First-principles data

formula  symmetry  system  theory  remark  result
reaction [Hf(OH)4(H2O)2] + NH2OH ⇌ [Hf(NH2O)(OH)3(H2O)2] + H2O in aqueous solution  -  ligand, in any protonation state: hydroxylamine  ωB97M-V/C-PCM//B3LYP-D4 with no outer waters  not checked against measurements, and ωB97M-V/SMD's mean absolute error on binding constants is 8.1 log units  log10(K_eq) at T = 25 °C 1.9
amorphous TiO2 surface with an OH density of 4.1 nm⁻²  -  reaction O-H* + HfCp2Cl2 → O-Hf(C5H5)Cl2* + CpH (with further changes of bonds; HfCp2Cl2 = dichlorobis(cyclopentadienyl)hafnium), 1.46 nm² cell  ωB97M-V//r²SCAN+rVV10  r2SCAN+rVV10 missed its lab check on barriers; one patch of a glass that a learned potential made  surface reaction barrier starting from the adsorbed state 1.01 eV; saddle-point energy relative to the isolated reactants -0.51 eV
pristine CoSi2(111) terminated by a complete Si–Co–Si triple layer  -  surface Si atom (bonded to 3 Co and 3 Si, and to C of the adsorbate; level with the adsorbate-free surface's top heavy atom) beside reacted CF3 (split into CF2 (on Co and Si) and F (on Si)), coverage 0.91 per nm²  RPBE ΔSCF on r²SCAN+rVV10 geometries  its lab check passed, but had no case like this; other products may be lower  silicon 2p3/2 electron binding energy below the Fermi level after calibration against a single experimental peak 99.05 eV; Si 2p3/2 chemical shift referenced to the substrate's own Si 2p3/2 line -0.44 eV
Al-Ti compound Al2Ti  No. 65  Ti_i, with the a axis shorter than b  RPBE  not checked against measurements  effective energy of formation of the defect at 300 °C, stoichiometric crystal 3.83 eV
bare (100) face of TiN  -  reaction MoO2Cl2 → MoO2Cl2* (between the inhibitors) at a full inhibitor layer of butyltrihydroxysilane (bound by Si(nBu)(OH)3 → SiC4H11O3* + ½ H2; 5.6 per nm²), less one molecule per cell,, 1.78 nm² cell, gas at 10 Pa  transition-state theory on rev-vdW-DF2//r²SCAN+rVV10  not checked against measurements; from a constrained structure, not a true saddle; the product can fall back, so it assumes a further step that takes 1 s; the top may be a constrained point on the way into the layer; with estimated vibrations  log10 of the site-normalised net rate (s⁻¹) at 250 °C, parallel reactions not considered -5.1; log10 of the site-normalised net rate (s⁻¹) at 400 °C, parallel reactions not considered -7.2; log10 of the site-normalised net rate (s⁻¹) at 550 °C, parallel reactions not considered -8.4
HfO2 on Ga-terminated GaAs(001)  -  Ga atom (bonded to 4 As at 2.44 to 2.48 Å; 6.2 Å into the GaAs from the interface) in a stack  HSE06 ΔSCF  atoms' shifts narrowly missed their lab check; one small model of the interface  ΔBE(Ga 2p) vs. the GaAs interior mean 0.01 eV
a-Ga-Zn-O (Ga:Zn = 1:5) containing an H_i defect  -  mean over sites  DD-PBE0  a learned potential made the glass; leaves out levels buried in the valence band, so may be too shallow  ε_occ(H) − E_CBM, q = -1 -3.11 eV
Ge(111)-Br surface  -  reaction H(g) + Br* → HBr(g) (abstraction by a radical) at a surface Ge atom, 1.25 nm² cell  RPBE//r²SCAN+rVV10  not checked against measurements  ΔE_ads before reaction (negative if bound) 0.07 eV; E_rxn (separated products vs. separated reactants) -1.34 eV; reaction energy from separated reactants to adsorbed products, before desorption -1.25 eV; desorption energy of the gas-phase product -0.09 eV